r2SCAN predicts that Ir5Sc6Mg [Immm] has an E_form of -0.98 eV/atom.
r2SCAN gives vanadium-site Ti (Ti(V)) in strontium pyrovanadate (Sr2V2O7) [C2/m] (on 1 of 6 sublattice sites) a substitutional energy of 1.30 eV.
HSE06 gives Zn4PdSc [F-43m] an average DOS within approximately ±0.4 eV of the Fermi level of 0.517 states/eV per atom.
r2SCAN gives the (110) surface of Ru2VMg [P4/mmm] (6.3 Å thick film) a vacuum work function of 4.51 eV.
WC gives a neutral Cu-on-Ni antisite (site 1 of 2) in Ni2CuAl3 [P21/m] (24-atom cell, from the pure elements) (remark: doubtful: it includes the strain energy of another functional's geometry) a defect formation enthalpy ΔH_f of 1.00 eV.
HSE06 gives a (001) surface slab of SnPd2Ca (roughly 11 angstroms thick, using the ordered phase's crystallographic axes, outermost calcium atoms replaced by magnesium) a vacuum work function of 3.98 eV.
PBEsol predicts that the neutral Nb vacancy (V(Nb)) in Nb2TiK3O9 [P-3m1] (vs. pure elements, 30 atoms/cell) has a defect formation enthalpy ΔH_f of 16.71 eV.
HSE06 predicts that Al-site Sn (Sn(Al)) (next to 2 Al, 4 B and 8 Fe) in Al3Fe4B2 [P4/mmm] (on 1 of 12 sublattice sites) (remark: doubtful: it includes the strain energy of another functional's geometry) has a substitutional energy of 3.85 eV.
LAK gives Sn2BO3Br [P321] an average volume per atom of 20.4 Å³/atom.
PBEsol gives InPS2Se2 [C2] an orientationally averaged effective hole mass (harmonic average) of 0.640 m_0, a Hill-averaged shear modulus G_H of 11.46 GPa, a polycrystalline Young's modulus (Hill) of 28.91 GPa, a Poisson's ratio (Hill) of 0.261 and an aggregate compressional wave velocity V_P of 2.985 km/s.
PBEsol+DMFT predicts that the neutral Cu vacancy (V(Cu)) (site 1 of 3) in copper(III) oxide (Cu2O3) [Cmmm] (30-atom supercell) has a largest local d moment surviving at long times in the paramagnet of 0.174 μB and a largest instantaneous d-electron local moment of 0.974 μB.
MS-B86bl gives the (100) surface of Al2Ir2La [P4/nmm] (12.8 Å thick film) a vacuum work function of 3.80 eV.
PET-OMat-S (machine-learned potential) predicts that Ni5Rh3Ag [Fmm2] has a Hill-averaged shear modulus G_H of 73.65 GPa, a polycrystalline Young's modulus (Hill) of 194.1 GPa, a highest zone-center phonon frequency of the computed cell of 246.8 1/cm, a Poisson's ratio (Hill) of 0.318, an aggregate compressional wave velocity V_P of 5.192 km/s and a shear sound speed (polycrystalline) of 2.682 km/s.
PBEsol gives the (001) surface of Cu8Pt2Rh [C2/m] (11.1 Å thick film) a vacuum work function of 4.75 eV.
PET-MAD-S 1.6 (machine-learned potential) predicts that the (010) surface of InBiSe3 [Pnma] (4.1 Å thick film) has a surface energy σ of 0.20 J m-2.
HSE06 gives Ti5O [C2/c] a computed band gap of 0.00 eV.